Calculations on adsorbed AlF3 on Rh(100) with r2SCAN+rVV10//rev-vdW-DF2 (remark: the same calculation in rev-vdW-DF2 missed its lab check) yield an energy of adsorption (negative = exothermic) of -1.73 eV and a reaction energy of formation from solid aluminum, gaseous HF and gaseous H2 of -5.52 eV.
With optB88-vdW//rev-vdW-DF2, we obtain for CH3 on NiAl(110) (Al/Ni termination) precovered by N,N′-diisopropylacetamidinate at 1.2 per nm² (1.64 nm² cell, iPr-amd: N,N'-diisopropylacetamidinate) (remark: the same calculation in rev-vdW-DF2 missed its lab check on clean surfaces) an energy of adsorption (negative = exothermic) of -1.52 eV.
Calculations on atomic Cl adsorbed on Ru/Si-terminated CsCl-type RuSi(110) precovered with 14.4 Si per nm² (slab cell with a surface area of 0.97 nm²) with r2SCAN+rVV10//rev-vdW-DF2 (remark: the same calculation in rev-vdW-DF2 missed its lab check on clean surfaces; the surface itself rearranges) yield an energy of adsorption (negative = exothermic) of -3.46 eV and a coverage-induced change in adsorption energy from the clean surface (positive if weaker) of -0.39 eV.
With rev-vdW-DF2//r2SCAN+rVV10, we obtain for BCl3 adsorbed on Ge(110), with one H on each top Ge atom (coverage 0.74 per nm², intact) (remark: not checked against measurements) an adsorption energy, defined as E(adsorbate/surface) − E(surface) − E(free adsorbate) of -0.27 eV.
With HSE06-D3//r2SCAN+rVV10, we obtain for ClF3 adsorbed on bare In0.5Ga0.5As(110) (coverage 0.69 per nm², intact) (remark: the same calculation in r2SCAN+rVV10 missed its lab check; partly dissociated, with a bond stretched by over 18%; the alloy is an ordered stand-in; at best metastable, as a reacted form is lower in r2SCAN+rVV10) an adsorption energy, defined as E(adsorbate/surface) − E(surface) − E(free adsorbate) of -0.99 eV.
With r2SCAN+rVV10//rev-vdW-DF2, we obtain for CH3 adsorbed on Al/Sc-terminated Al3Sc(111) precovered with 8.6 Br per nm² (1.16 nm² cell) (remark: the same calculation in rev-vdW-DF2 missed its lab check on clean surfaces) an energy of adsorption (negative = exothermic) of -1.28 eV and a coverage-induced change in adsorption energy from the clean surface (positive if weaker) of 0.79 eV.
Calculations on Rh(CH2CHCH2)(CO)2 on Al/Rh-terminated RhAl(110) in the presence of preadsorbed C2H5 (4.0 × 10¹⁴ cm⁻²) (slab cell with a surface area of 1.01 nm²) with r2SCAN+rVV10//rev-vdW-DF2 (remark: the same calculation in rev-vdW-DF2 missed its lab check on clean surfaces; the layer rearranges into a higher form than its reference, and a lower one may exist) yield an energy of adsorption (negative = exothermic) of -2.77 eV and a coverage-induced change in adsorption energy from the clean surface (positive if weaker) of 0.56 eV.
With RPBE-D3//r2SCAN+rVV10, we obtain for HNMe2 adsorbed on fluorinated α-Al2O3(1-102), with 8.2 terminal F and 8.2 bridging F per nm² (coverage 0.82 per nm², intact) (remark: not checked against measurements; the surface is metastable, as it has a lower form; a bond of the surface opens) an adsorption energy, defined as E(adsorbate/surface) − E(surface) − E(free adsorbate) of -2.01 eV.
With ωB97M-V//r2SCAN+rVV10, we obtain for Sn(NMe2)4 adsorbed on bare GaAs(110) (adsorbed without dissociation, 0.74/nm²) (remark: the same calculation in r2SCAN+rVV10 missed its lab check; partly dissociated, with a bond stretched by over 18%) an adsorption energy, defined as E(adsorbate/surface) − E(surface) − E(free adsorbate) of -2.21 eV.
With RPBE-D3//r2SCAN+rVV10, we obtain for SiH3(NiPr2) on a-HfO2 with 6.7 F per nm² (adsorbed without dissociation, 0.84/nm²) (remark: not checked against measurements; one small patch, and a learned potential made the glass; the surface is metastable, as it has a lower form) an adsorption energy, defined as E(adsorbate/surface) − E(surface) − E(free adsorbate) of -0.97 eV.
Calculations on Al(Me-amd)Cl2 adsorbed on Al/Ru-terminated RuAl(110) (Me-amd: N,N'-dimethylacetamidinate) with r2SCAN+rVV10//rev-vdW-DF2 (remark: the same calculation in rev-vdW-DF2 missed its lab check; the slab's lower magnetic state isn't used) yield an energy of adsorption (negative = exothermic) of -2.48 eV and a formation energy referenced to solid Al and gas-phase CH4, NH3, HCl and H2 of -1.08 eV.
With RPBE//rev-vdW-DF2, we obtain for SiH3Br/C54-TiSi2(131) (Si/Ti-terminated, axis convention a < b < c) (remark: the same calculation in rev-vdW-DF2 missed its lab check; some starts fell apart, so it may be short-lived) an energy of adsorption (negative = exothermic) of -0.77 eV and an E_form (ref. SiH4(g), HBr(g), H2(g)) of -1.45 eV.
Calculations on EtSH adsorbed on α-quartz SiO2(0001) with 9.7 F per nm² (adsorbed without dissociation, 0.70/nm²) with rev-vdW-DF2//r2SCAN+rVV10 (remark: not checked against measurements) yield an adsorption energy, defined as E(adsorbate/surface) − E(surface) − E(free adsorbate) of -0.24 eV.
With rev-vdW-DF2//r2SCAN+rVV10, we obtain for WCl5 adsorbed on GaN(0001), with NH2 on three in four of the top Ga atoms and NH3 on the rest (coverage 0.95 per nm², intact) (remark: not checked against measurements; the slab has an unscreened polarization field; a bond of the surface opens) an adsorption energy, defined as E(adsorbate/surface) − E(surface) − E(free adsorbate) of -0.76 eV.
Calculations on Si-terminated HfSi(210) (lattice constants b < c < a) with adsorbed SiBr3CH3 with optB88-vdW//rev-vdW-DF2 (remark: the same calculation in rev-vdW-DF2 missed its lab check) yield an energy of adsorption (negative = exothermic) of -0.98 eV and a formation energy with CH4(g), SiH4(g), HBr(g) and H2(g) as reference species of -3.30 eV.
Calculations on Co(acac)3 adsorbed on Si-terminated CoSi2(111) precovered with 4.0 Si per nm² (1.49 nm² cell, acac: acetylacetonate) with r2SCAN+rVV10//rev-vdW-DF2 (remark: the same calculation in rev-vdW-DF2 missed its lab check on clean surfaces) yield an energy of adsorption (negative = exothermic) of -1.53 eV and a coverage-induced change in adsorption energy from the clean surface (positive if weaker) of -0.26 eV.